First-principles data

With HSE06, we obtain for scheelite-type CaSeO4 a magnetic moment of 0.00 μ_B/atom.
Calculations on CoP3 (space group Im-3) with r2SCAN+rVV10 yield a magnetic moment of 0.00 μ_B/atom.
Calculations on Ag8PbCd3Zn12Ga8S32 (space group P1) with r2SCANh yield a magnetic moment of 0.00 μ_B/atom.
Calculations on ThB4O8 (space group C2/c) with HSE06 yield a magnetic moment of 0.00 μ_B/atom.
Calculations on HoNd3O6 (space group R-3) with r²SCAN (remark: 4f moments left out) yield a magnetic moment of 0.00 μ_B/atom.
Calculations on AgCu2TaSe4 (space group P-42m) with r²SCAN yield a magnetic moment of 0.00 μ_B/atom.
Calculations on Ga8Ni3Ca3 (space group Immm) with r²SCAN yield a magnetic moment of 0.00 μ_B/atom.
With r²SCAN, we obtain for ZrSbSe (space group Pnma) a magnetic moment of 0.00 μ_B/atom.